- Ga6AsP5 (C222, no. 21): PET-MAD-S 1.6 (machine-learned potential) formation energy -0.50 eV atom⁻¹
- CuTlTe2 (I-42d, no. 122), strained +1.12% in shear between [100] and [001]: DFT-r2SCAN DOS within ~0.2 eV of E_F 0.083 states/eV per atom, total energy per atom referenced to zero strain 0.319 meV atom⁻¹, shear component of the stress tensor 0.281 GPa
- Pd7Pb (Fm-3m, no. 225), at p = 6 GPa: DFT-PBEsol DOS within ~0.2 eV of E_F 1.214 states/eV per atom
- BeHg3S4 (P-43m, no. 215), at p = 1 GPa: rMGGAC effective mass of electrons 0.17 m₀
- SrMnNiAs2 (I-4m2, no. 119): MACE-MPA-0 (machine-learned potential) (remark: doubtful: it relaxed to a cell whose proportions differ from the given one's by over 8%) incompressibility 53 GPa
- Cu4AlGa2BS8 (C2): PBEsol+D3 theoretical direct gap E_g,dir 1.317 eV
- CoNi4 (R-3m, no. 166), uniaxial ε_[0001] = +2.4%, ε_⊥ = 0: DFT-PBEsol net spin moment 0.84 Bohr magnetons per atom
- Ac2HfN2S2 (I4/mmm, no. 139): SevenNet-l3i5+D3(BJ) (machine-learned potential) Hill shear modulus 66.84 GPa, modulus of elasticity (Hill average) 172.6 GPa, C11 277.3 GPa, C12 105.8 GPa, C13 58.58 GPa, C33 247.9 GPa
- Mg3TiRh4 (P4/mmm, no. 123): DFT-PBEsol (remark: without LO-TO splitting) ω_max(Γ) 347 cm^-1
- ZrO2 (P3121, no. 152): DFT-PBEsol theoretical E_g 4.71 eV [observed: ZrO2 (phase not stated): band gap = 5.7 eV (approximate)]
- C16H24Cl2N2O4 (P-1, no. 2), +1% (001) biaxial strain: HISS theoretical direct gap E_g,dir 2.962 eV
- NaTlGeF6 (F-43m): PET-MAD-S 1.6 (machine-learned potential) minimum optical phonon frequency ω_min at the Γ point (imaginary modes negative) 73.92 cm^-1